At the r2SCAN with HSE06 band edges level, a native selenium interstitial in Mg5S4Se (space group I4/mmm, tetragonal) shows a N_unpaired (q = +2) of 0.00, a N_unpaired (q = +1) of 1 and a N_unpaired (q = 0) of 0.00.
At the r2SCAN with HSE06 band edges level, cobalt incorporated on the zinc sublattice in AsBaFZn (space group P4/nmm, tetragonal) shows a N_unpaired (q = 0) of 3 and a N_unpaired (q = -1) of 2.
According to r2SCAN with HSE06 band edges, La on Cu's site in La3CuSiS7 (space group P63) (remark: further charges may be stable) has a N_unpaired (q = +2) of 0.00 and a N_unpaired (q = +1) of 1.
At the r2SCAN with HSE06 band edges level, a gallium-on-germanium antisite defect in Ga2GeNa2O6 (space group C2/m, monoclinic) (remark: further charges may be stable) shows a N_unpaired (q = 0) of 1 and a N_unpaired (q = -1) of 0.00.
According to r2SCAN with HSE06 band edges, tungsten incorporated on the niobium sublattice in Ca2LaNbO6 (space group R3, rhombohedral) has a N_unpaired (q = +1) of 0.00, a N_unpaired (q = 0) of 1, a N_unpaired (q = -1) of 2 and a N_unpaired (q = -2) of 3.
According to r2SCAN with HSE06 band edges, boron incorporated on the silicon sublattice in CSi (space group P6_3mc, hexagonal) (Wyck. 2b, frac. coords. 1/3 2/3 0.06) (remark: further charges may be stable) has a N_unpaired (q = 0) of 1 and a N_unpaired (q = -1) of 0.00.
According to r2SCAN with HSE06 band edges, a sulfur-on-mercury antisite defect in HgS3Zn2 (space group Fdd2, orthorhombic) (remark: further charges may be stable) has a N_unpaired (q = +2) of 0.00, a N_unpaired (q = +1) of 1, a N_unpaired (q = 0) of 0.00 and a N_unpaired (q = -2) of 0.00.
At the r2SCAN with HSE06 band edges level, B on Si's site in BaSiF6 (space group R-3m) shows a N_unpaired (q = +1) of 0.00, a N_unpaired (q = 0) of 1 and a N_unpaired (q = -1) of 0.00.
According to r2SCAN with HSE06 band edges, a native silicon interstitial in γ-Mg2O4Si (remark: further charges may be stable) has a N_unpaired (q = +4) of 0.00, a N_unpaired (q = +2) of 0.00, a N_unpaired (q = +1) of 1 and a N_unpaired (q = 0) of 0.00.
At the r2SCAN with HSE06 band edges level, a native oxygen interstitial in GaO4V (space group Cmcm, orthorhombic) shows a N_unpaired (q = +1) of 1, a N_unpaired (q = 0) of 0.00 and a N_unpaired (q = -2) of 0.00.
At the r2SCAN+rVV10 with HSE06 band edges level, oxygen incorporated on the bromine sublattice in Br2Zn (space group I4_1/acd, tetragonal) (16d: 0, 0.25, 0.0) (remark: further charges may be stable) shows a N_unpaired (q = 0) of 1 and a N_unpaired (q = -1) of 0.00.
According to r2SCAN with HSE06 band edges, a native silver interstitial in Ag2Mo2O7 (space group P-1, triclinic) (remark: further charges may be stable) has a N_unpaired (q = +1) of 0.00 and a N_unpaired (q = 0) of 1.